First-principles data

COOH* → CO* + OH* on Al-terminated RuAl(100)
functional: harmonic transition-state theory on r²SCAN+rVV10//rev-vdW-DF2
remark: the same calculation in rev-vdW-DF2 missed its lab check on barriers
log10 of the forward rate constant in s⁻¹ at 200 °C: 7.1
log10 of the forward rate constant in s⁻¹ at 300 °C: 8.1
log10 of the forward rate constant in s⁻¹ at 400 °C: 8.7
log10 k<sub>b</sub> (s⁻¹ per site, unit coverages) at 300 °C: 4.0

amorphous Al2O3 with 7.2 OH per nm², F atom (bonded to Mo; accepting an H bond from O; F-Mo 1.89 Å; one of 4 alike) of intact adsorbed MoF6, coverage 0.90 per nm²
functional: HSE06 ΔSCF on r²SCAN+rVV10 geometries
remark: its lab check passed, but had no case like this; one small patch, and a learned potential made the glass; the surface is metastable, as it has a lower form; includes a rearrangement of the slab; at best metastable, as a reacted form is lower; a bond of the surface opens
binding energy E<sub>b</sub> of the fluorine 1s level with respect to the vacuum level of the surface without adsorbates (calibrated to one measured line): 690.13 eV

monoclinic Hf<sub>0.5</sub>Zr<sub>0.5</sub>O<sub>2</sub> (P21/c) alloyed with Sn at 12.5% of the metal sites, stress-free, one quasi-random Hf14Zr14Sn4O64 cell
functional: r²SCAN+rVV10
theoretical density: 7.896 g cm⁻³
effective polar phonon frequency: 345 1/cm

Ga–P bond cleavage in Ga(OH)<sub>2</sub>(H<sub>2</sub>O)-PH<sub>2</sub> (a cluster model of GaP) by HF in aqueous solution, 3 further explicit waters, etchant at 1 mol/L, a path on which the metal first binds the new group
functional: r²SCAN-D4/SMD//B3LYP-D4
remark: this method missed its lab check; the metal has fewer neighbors than in many solids, so may react far more easily than its film; the metal may hold too few waters; ωB97M-V's barriers on metals are below measured ones
largest free energy barrier at 25 °C measured from the reactants or any preceding minimum: 59.3 kJ/mol
log10 k (Eyring, per bond, k in s⁻¹, 25 °C, 1 M etchant): 2.4

zinc-blende GaSb [F-43m], Ge on Sb's site, charge -1, no free-carrier scattering
functional: HSE06 (partly with r²SCAN force constants) + T-matrix and Boltzmann transport
remark: the same calculation in r2SCAN missed its lab check on dopants that give free carriers; the defect's scattering is probably a little low
defect concentration n<sub>d</sub> that lowers κ<sub>L</sub> by 10% at 300 K: 6.9e+19 per cm³
defect concentration n<sub>d</sub> that lowers κ<sub>L</sub> by 50% at 300 K: 9.4e+20 per cm³

Nb(110) whose terrace holds 3.3 Br atoms per nm², etch step *NbBr2 + *Br → NbBr3(g) (the Nb is an adatom, and takes Br from the terrace), 1.23 nm² cell
functional: r²SCAN+rVV10
remark: not checked against measurements; the open-shell product is less sure
overall activation barrier including product desorption (maximum energy increase from any state to a subsequent one): 5.91 eV

amorphous Ta<sub>2</sub>O<sub>5</sub> surface with an OH density of 4.7 nm⁻², Mo(CO)6 adsorbed, 1.27 nm² cell
functional: ωB97M-V//r²SCAN+rVV10
remark: not checked against measurements; one patch of a glass that a learned potential made; the slab has a lower form
molecular adsorption energy (negative if bound): -0.86 eV

bare TiN(100) surface, (2,4-dimethylpentadienyl)(ethylcyclopentadienyl)ruthenium adsorbed on a full inhibitor layer of bis(dimethylamino)dimethylsilane (bound by SiMe2(NMe2)2 → SiC4H12N* + C2H6N*; 1.1 per nm²), 1.78 nm² cell
functional: transition-state theory on r²SCAN+rVV10
remark: not checked against measurements; its electronic state is in doubt; with estimated vibrations
k<sub>B</sub> T² d ln k<sub>des</sub>/dT for molecular desorption at 250 °C: 0.63 eV
log10 of the attempt frequency for molecular desorption in s⁻¹ at 250 °C: 18.9
lg(k<sub>des</sub>/s⁻¹), molecular desorption, T = 150 °C: 11.4
lg(k<sub>des</sub>/s⁻¹), molecular desorption, T = 250 °C: 12.8

amorphous In-Ga-Zn-O (In:Ga:Zn = 3:1:1), O atom (bonded to 2 In and 1 Ga; 3.44 Å from the defect) at an O vacancy (charge 0; the missing O was bonded to 2 In and 2 Zn; nearest metals In at 1.7 Å, Zn at 2.1 Å, In at 2.2 Å, Zn at 2.6 Å and Ga at 3.2 Å)
functional: LAK on r²SCAN geometries
remark: such values missed their lab check; a learned potential made the glass
¹⁷O quadrupolar coupling constant C_Q: 3.51 MHz

4H-SiC [P63mc], C on Si's site next to N on C's site, 4H polytype, charge +1, on the Si site with 4 C at 1.88 to 1.89 Å and the C site with 4 Si at 1.88 to 1.90 Å, atom: N with 3 Si at 1.78 Å, part of the defect
functional: HSE06 ΔSCF on r²SCAN geometries
remark: such values missed their lab check
N 1s core-level binding energy shift relative to substitutional N on the C site in charge state +1: -1.63 eV

a-In-Ga-O (cation ratio In:Ga = 1:5), O atom (bonded to 1 In and 2 Ga; 2.97 Å from the defect) at interstitial H (charge +1; as a hydroxyl; nearest metals Ga at 2.4 Å, Ga at 2.5 Å, In at 2.7 Å, Ga at 2.8 Å and Ga at 3.0 Å)
functional: r²SCAN
remark: not checked against measurements; a learned potential made the glass; without the cell's charged background, about 0.2 eV higher per unit of positive charge; with the core hole its sign may differ
initial-state O 1s core-level shift (CLS) from the mean O binding energy in the defect-free film: 0.09 eV
initial-state O 1s core-level shift (CLS) from the same atom's binding energy in the pristine structure: 0.00 eV

Zr substituting for Ni at the Σ9 (221)[1-10] symmetric tilt grain boundary in CsCl-type NiAl, one Zr atom per 0.25 nm² of boundary, pulled along its normal at 0 K with the lateral lattice held, 56-site bicrystal 4.0 Å across at its narrowest with boundaries 14 Å apart
functional: r²SCAN
remark: a lower structure of the boundary may exist
mean lateral stress (at the highest normal stress, tension positive): 7.7 GPa
shear stress on the boundary plane (at the highest normal stress): 0.0 GPa

Pd5ZnP [P4/mmm]
functional: PBEsol + Boltzmann transport
remark: the same calculation in r2SCAN missed its lab check
electrical resistivity due to phonon scattering at 295 K, current along a: 14.8 micro-ohm cm
electrical resistivity due to phonon scattering at 295 K, current along c: 11.6 micro-ohm cm
phonon-limited electrical resistivity at 295 K, averaged over directions: 13.6 micro-ohm cm

5-layer stack of MoS2 in AbA BcB CbC BcB AbA stacking, sites lettered from the bottom, anions in capitals
functional: r²SCAN+rVV10
vdW gap d<sub>vdW</sub> between layers 1 and 2 from the bottom (atomic plane to atomic plane): 3.097 angstrom
vdW gap d<sub>vdW</sub> between layers 2 and 3 from the bottom (atomic plane to atomic plane): 3.110 angstrom
vdW gap d<sub>vdW</sub> between layers 3 and 4 from the bottom (atomic plane to atomic plane): 3.110 angstrom
vdW gap d<sub>vdW</sub> between layers 4 and 5 from the bottom (atomic plane to atomic plane): 3.097 angstrom

clean (0001) surface of β-Si<sub>3</sub>N<sub>4</sub>, surface Si atom (bonded to 3 N, and to C of the adsorbate; 0.2 Å below the adsorbate-free surface's top heavy atom) beside intact adsorbed InMe3, coverage 0.67 per nm²
functional: PBEsol ΔSCF on r²SCAN+rVV10 geometries
remark: its lab check passed, but had no case like this; the surface is metastable, as it has a lower form; partly dissociated, with a bond stretched by over 18%; at best metastable, as a reacted form is lower
binding energy E<sub>b</sub> of the silicon 2p3/2 level with respect to the vacuum level of the surface without adsorbates (calibrated to one measured line): 106.04 eV
Si 2p3/2 chemical shift referenced to the substrate's own Si 2p3/2 line: -0.69 eV

Al(CH<sub>3</sub>CH(CH<sub>2</sub>)CH<sub>3</sub>)Br<sub>2</sub> adspecies on the Al-terminated (110) surface of Al<sub>3</sub>Ti
functional: rev-vdW-DF2
closest Al(ads)–Ti(surf) contact: 2.80 angstrom
shortest aluminum-aluminum bond from adsorbate to surface: 2.98 angstrom
closest Br(ads)–Al(surf) contact: 2.49 angstrom
maximum Al-Br bond length within the adsorbate: 2.66 angstrom
intra-adsorbate Al–C bond length: 2.00 angstrom
d_C–C of the adsorbed species: 1.53 angstrom

H<sub>2</sub>O adsorbed on a free-standing hexagonal BN monolayer, coverage 0.74 per nm², intact
functional: RPA+rSE@PBEsol//r²SCAN+rVV10
remark: not checked against measurements
E<sub>ad</sub> (negative values indicate attraction to the surface): -0.12 eV

surface decomposition of Ru(C<sub>6</sub>H<sub>6</sub>)* to Ru* + C<sub>6</sub>H<sub>6</sub>* over Ru(10-11)
functional: r²SCAN+rVV10//rev-vdW-DF2
remark: the same calculation in rev-vdW-DF2 missed its lab check; an earlier saddle may be higher
forward barrier E<sub>a</sub>,fwd, referenced to the adsorbed reactant: 0.24 eV

orthorhombic ScSi [No. 63], Cl at an interstitial site
functional: PBEsol + defect scattering theory
remark: not checked against measurements
direction-averaged residual resistivity per atomic percent in the dilute limit: 32.5 μΩ cm per at.%

cubic Y<sub>2</sub>O<sub>3</sub> [No. 206], N on the O site, charge +3, spin 1, about C1 symmetry, nucleus: O with 1 N at 1.26 Å and 3 Y at 2.38 to 2.65 Å, 1.26 Å from the atom with the most spin
functional: HSE
remark: this charge is never the stable one
¹⁷O isotropic hyperfine coupling constant: -23.8 MHz
oxygen-17 anisotropic hyperfine constant b, defined by A∥ = a + 2b: 24.0 MHz
oxygen-17 quadrupole coupling constant (QCC): -7.83 MHz
EFG asymmetry (V<sub>xx</sub> − V<sub>yy</sub>)/V<sub>zz</sub>: 0.03
spin-up minus spin-down electron count in the atom's Voronoi cell: 0.528 electrons
site-projected net spin of s character (PAW sphere): 0.008 electrons

isolated Mo⁰–Xe⁰ atom pair, lowest electronic state found, relative to the separate atoms
functional: scalar-relativistic ωB97M-V
remark: not checked against measurements
energy relative to the separated atoms at R = 0.8 Å: 651.2 eV
energy relative to the separated atoms at R = 0.9 Å: 418.5 eV
energy relative to the separated atoms at R = 1 Å: 277.7 eV
energy relative to the separated atoms at R = 1.1 Å: 187.2 eV
energy relative to the separated atoms at R = 1.2 Å: 127.1 eV
energy relative to the separated atoms at R = 1.3 Å: 87.97 eV

reaction SiBr2I* → SiBr2* + I* on Si-terminated ZrSi2(021) (axes c < a < b)
functional: rev-vdW-DF2
r(Si···I) of the scissile bond in the transition structure: 3.04 angstrom
absolute value of the transition-state imaginary frequency, frozen slab: 10 1/cm
q<sub>Bader</sub>(ads) at the TS: -0.64 e
ZPE difference between transition state and initial state: -0.01 eV

an isolated pair of neutral V and Hf atoms, lowest electronic state found, relative to the separate atoms
functional: scalar-relativistic CCSD(T)
remark: not checked against measurements
energy relative to the separated atoms at R = 0.8 Å: 357.9 eV
energy relative to the separated atoms at R = 0.9 Å: 207.4 eV

solid Al(iPr-guan)2Cl, molecular crystal, space group P21/c, 4 formula units per primitive cell
functional: rev-vdW-DF2
density ρ: 1.173 g cm⁻³
unique-axis length: 9.510 angstrom

gaseous NbFCl⁻, triplet, anion of: chlorofluoroniobium
functional: ωB97X-D3(BJ)
remark: a ground state's spin is unsure
ω_1 (harmonic, 4 modes in ascending order): 50 1/cm
ω_2 (harmonic, 4 modes in ascending order): 53 1/cm
ω_3 (harmonic, 4 modes in ascending order): 338 1/cm
ω_4 (harmonic, 4 modes in ascending order): 584 1/cm

monoclinic (P21/c) ZrO2 with Ba on 6.25% of the cation sites and W on 6.25% of the cation sites, stress-free, one quasi-random Zr28Ba2W2O64 cell
functional: r²SCAN+rVV10
remark: not checked against measurements
calculated bandgap energy (counting any defect levels): 3.08 eV

Al-terminated θ-CuAl2(110) with 8.0 O atoms per nm², deposited at random and annealed, mean of 2 samples, cut with its top layer 1.35 Å above the next (Al) layer, termination variant 1, 163 Å² surface cell
functional: PBEsol + Boltzmann transport
remark: the same calculation in r2SCAN missed its lab check on pure metals
surface diffuseness 1 − p (0 = fully specular): 0.750
one surface's contribution to (ρ − ρ<sub>0</sub>)d in a thick film, averaged over all current directions: 9.36 μΩ cm nm
Δρ·d per surface, thick-film limit, I ∥ [001]: 9.27 μΩ cm nm
Δρ·d per surface, thick-film limit, I ∥ [1-10]: 9.43 μΩ cm nm

the reaction Co(tmeda)* → Co* + tmeda* on Si-terminated CoSi2(111), tmeda: tetramethylethylenediamine
functional: harmonic transition-state theory on optB88-vdW//rev-vdW-DF2
remark: the same calculation in rev-vdW-DF2 missed its lab check on barriers
log10 of the forward rate constant in s⁻¹ at 200 °C: 6.7
log10 of the forward rate constant in s⁻¹ at 300 °C: 7.8
log10 of the forward rate constant in s⁻¹ at 400 °C: 8.6
log10 k<sub>b</sub> (s⁻¹ per site, unit coverages) at 300 °C: 9.5

orthorhombic PdSi [No. 62], randomly distributed Pd vacancies, 6.2 per 100 lattice sites, or 12% of the Pd sites
functional: r²SCAN on PBEsol geometries
remark: a cell changed shape, which a film might not allow
N(E<sub>F</sub>): 0.26 states/(eV atom)

the gas-phase reaction Si(nPr)(OMe)3 → Si(nPr)(OMe)2 + OMe
functional: PBE0-D3(BJ)
remark: not checked against measurements
BDE_298: 477.7 kJ/mol
entropy change of the reaction at 298 K and 1 bar: 180 J/(mol K)

wurtzite AlN with oxygen substituted on 6.25% of anion sites and a compensating cation-vacancy concentration of 2.08% of cation sites, stress-free, Al47N45O3 cell
functional: HSE
remark: the same calculation in r2SCAN+rVV10 missed its lab check
electromechanical coupling factor kt²: 7.0 %

HF adsorbed on Si/Ti-terminated C54-TiSi2(131) (axes a < b < c)
functional: optB88-vdW//rev-vdW-DF2
remark: the same calculation in rev-vdW-DF2 missed its lab check on binding energies
G<sub>ads</sub> (harmonic), 10 Pa, 200 °C: 0.19 eV
G<sub>ads</sub> (harmonic), 10 Pa, 300 °C: 0.40 eV
G<sub>ads</sub> (harmonic), 10 Pa, 400 °C: 0.62 eV